Calculated properties

compound & space group & system & experimental value & method & remark & result \\
\hline
Al1 Co1 & P-6m2 & - & Al1 Co1 (Pm-3m): band gap 0 eV (metallic, no gap) & DFT (PBEsol) & - & theoretical bandgap 0.0 eV \\
ordered Cd$_{0.6}$Hg$_{0.4}$S$_{0.8}$Se$_{0.2}$ & R3m & (11-20) slab, film thickness 4.2 Å & - & DFT (PBE) & - & theoretical minimum direct energy gap 1.642 eV \\
LaFeSi & P4/nmm & - & - & PET-OMat-S (machine-learned potential) & - & enthalpy of formation -0.6 eV atom⁻¹ \\
Co1 Fe4 & C2/c & (001) slab, film thickness 8.8 Å & - & DFT (PBEsol) & doubtful & D(E) averaged from about 0.2 eV below to about 0.2 eV above E$_{F}$ 1.806 states/eV per atom \\
C14 ZrAl2 & P63/mmc & (10-10) surface, 9.2 Å film & - & DFT (PBE) & - & surface energy σ 1.7 J/m^2 \\
B1 PbSe & - & - & band gap 0.26 eV (halite, 298 K) & DFT (PBEsol) & doubtful: the gap is so narrow that the bands may be crossed or inverted & theoretical bandgap 0.1 eV \\
WC-type NbN & P-6m2 & (11-20) surface, 7.3 Å film & NbN (phase not stated): work function 3.92 eV & DFT (PBE) & - & work function φ 4.0 eV \\
Al1 As2 Ga2 Sb1 & P3m1 & substitutional Se on the As site (SeAs) (next to 3 Al and 1 Ga), 1 of 8 replaced & - & r2SCAN meta-GGA & - & lattice constant a 4.151 angstrom; c lattice constant 10.11 angstrom; doped-site bond distance d$_{avg}$, averaged over the 4 nearest neighbours 2.598 angstrom; relative change in volume per atom 1.576 % \\
AgCuCl2 & P3m1 & - & - & DFT (PBE) & - & volume 23 Å^3/atom \\
purple plague (AuAl$_{2}$) & Fm-3m & (111) slab, film thickness 6.9 Å & - & PET-OMAD-S (machine-learned potential) & - & surface energy σ 1.1 J/m^2 \\
F3 Rh1 & R-3c & - & a = 4.874, c = 13.579 Å (VF3 type) & DFT (PBEsol) & - & lattice constant a 4.879 angstrom; c lattice constant 13.58 angstrom \\
As4 Ba4 Cd1 Sn1 & Cm & - & - & DFT (PBEsol) & - & enthalpy of formation -0.9 eV atom⁻¹ \\
CdZn3S2Te2 & Cmm2 & As substituting for Te, 12.5% As & - & DFT (PBEsol) & - & theoretical largest spacing between adjacent energy levels near the Fermi level 0.454 eV; theoretical highest occupied to lowest unoccupied eigenvalue gap 0.000 eV \\
Al1 Ga2 N3 & P3m1 & (11-20) slab, film thickness 6.4 Å & - & r2SCAN+rVV10 & doubtful: it includes the strain energy of another functional's geometry & surface energy σ 2.3 J/m^2 \\
α-quartz SiO2 & P3221 & (0001) surface, 9.1 Å film & SiO2 (amorphous): ionisation energy 9.4 eV & r2SCAN+D4 & - & IP 8.7 eV \\
CuInSe2 & P3m1 & (11-20) surface, 6.1 Å film & CuInSe2 (I-42d): electron affinity 4.58 eV & DFT (PBEsol) & - & E$_{vac}$ − E$_{CBM}$ 4.5 eV \\